According to PET-OMat-S (machine-learned potential), the (001) B20 RuGe surface (space group P213, No. 198) (7.2 Å thick) has a surface energy γ of 1.63 J m⁻².

At the revPBE+D3(BJ) level, the (11-20) rhombohedral Al1 As2 B1 surface (space group R3m, No. 160) (7.4 Å thick) (remark: doubtful: it includes the strain energy of another functional's geometry) shows a surface energy γ of 0.96 J m⁻².